Simulation summary

Formula & Symmetry & Case & Theory & Remark & Energy of formation [eV] \\
\hline
Mg2ZrO4 & Imma & neutral Zr vacancy, 28-atom cell, from the pure elements & SevenNet-l3i5+D3(BJ) (machine-learned potential) & - & 15.05 \\
MoSSe & Pnma, no. 62 & neutral vacant molybdenum site, 24-atom host supercell, chemical potentials taken from the elemental phases & optB88-vdW & doubtful: it includes the strain energy of another functional's geometry & 5.15 \\
BaTaAu$_{4}$Al$_{4}$ & P4mm, no. 99 & neutral vacant gold site (site 1 of 3), 30-atom host supercell, chemical potentials taken from the elemental phases & vdW-DF-C09 & doubtful: it includes the strain energy of another functional's geometry & -0.50 \\
MgZnO$_{2}$ & P3m1, no. 156 & neutral hydrogen at an interstitial site, 36-atom supercell at -1.5% equibiaxial strain parallel to (0001), pure elements as reservoirs & DFT (PBEsol) & - & 1.64 \\
MnB$_{2}$ (manganese diboride) & P6/mmm, no. 191 & neutral hydrogen at an interstitial site, B-rich limit, 24-atom supercell & MACE-MPA-0 (machine-learned potential) & - & 1.42 \\
L10 PtPd & - & neutral vacant palladium site, (001) biaxial strain ε = -0.75%, 32-atom cell, Pt-rich limit & PET-OMAD-S (machine-learned potential) & - & 1.29 \\
MgMnTi$_{2}$O$_{6}$ & R3, no. 146 & neutral titanium-on-manganese antisite, 40-atom host supercell, chemical potentials taken from the elemental phases & DFT-LDA & doubtful: it includes the strain energy of another functional's geometry & -2.11 \\
In$_{6}$P$_{4}$SbAs & C222, no. 21 & neutral vacant indium site (next to 4 P), 24-atom host supercell, chemical potentials taken from the elemental phases & DFT (PBEsol) & doubtful: it relaxed to a cell whose proportions differ from the given one's by over 8% & 3.85 \\
In$_{2}$NP & R3m, no. 160 & neutral vacant nitrogen site, 28-atom host supercell, chemical potentials taken from the elemental phases & MACE-MPA-0 (machine-learned potential) & - & 0.31 \\
NbW$_{3}$S$_{8}$ & Pmm2, no. 25 & neutral vacant sulfur site (site 1 of 4), 24-atom host supercell, chemical potentials taken from the elemental phases & PBE+D3(BJ) & - & 3.66 \\
HfZrGe$_{2}$O$_{8}$ & I$\bar{4}$, no. 82 & neutral lithium at an interstitial site, 24-atom host supercell, chemical potentials taken from the elemental phases & r2SCAN meta-GGA & - & 1.70 \\
GeSiC$_{2}$ & R3m, no. 160 & neutral germanium-on-carbon antisite (next to 1 Ge and 3 Si), 28-atom host supercell, chemical potentials taken from the elemental phases & SevenNet-l3i5 (machine-learned potential) & - & 2.37 \\